First-principles data

When an O-vacancy–F complex near the SiO₂/Si₀.₇₅Ge₀.₂₅(110) interface (Si₀.₇₅Ge₀.₂₅ strained to Si) (0.3 Å into the a-SiO₂ from interface 1) is calculated with DFT-r2SCAN (remark: one site in one model; the same calculation in HSE06 missed its lab check), the transition level above valence band of Si0.75Ge0.25 (+1/-1) is 0.39 eV.

We ran DFT-r2SCAN on Pt on Si's site near the interface of pseudomorphic Si0.75Ge0.25 on Si(001) (depth 1.9 Å in Si (interface 1), site coordinated by 4 Si) (remark: one site in one model; one charge is only metastable) and found that its transition level above valence band of Si0.75Ge0.25 (+2/+1) is -0.22 eV, its transition level above valence band of Si0.75Ge0.25 (+1/0) is -0.04 eV and its transition level above valence band of Si0.75Ge0.25 (-1/-2) is 0.73 eV.

When H at an interstitial site near the interface between HfO₂/SiO₂ and strained Si₀.₇₅Ge₀.₂₅(001) (in-plane lattice parameter of Si) (0.6 Å into the Si0.75Ge0.25 from interface 1, the upper (001) face of Si0.75Ge0.25 against SiO2, bonded to 2 Si at charge +1, bonded to 1 Si at charge -1) is calculated with HISS (remark: one site in one model; a metastable level in HSE06; the same calculation in HSE06 missed its lab check), the transition level above valence band of Si0.75Ge0.25 (+1/0) is 0.90 eV.